First-principles data

* cubic AlNi (Pm-3m), randomly distributed substitutional Ru on Ni sites, 24% of Ni sites, equivalent to 11.8 per 100 total lattice sites: DFT-PBEsol root-mean-square displacement of atoms from their ideal lattice positions 0.04 Å, largest principal strain against the equal-volume perfect lattice in any cell, good to 2 points 0.4 %
* Ta (Im-3m), randomly placed Rh atoms on Ta sites, 3.0 per 100 lattice sites: DFT-PBEsol root-mean-square displacement of atoms from their ideal lattice positions 0.03 Å, largest principal strain against the equal-volume perfect lattice in any cell, good to 2 points 0.2 %